Simulation summary

* zinc-blende CdTe (space group F-43m), vacancy of Te next to a vacancy of Te, charge 0, atom: Te with 4 Cd at 2.81 to 2.99 Å, 4.5 Å from the defect: HSE06 ΔSCF on r2SCAN geometries (remark: such values missed their lab check, which had only other elements) change in tellurium 3d binding energy from its perfect-crystal value -0.22 eV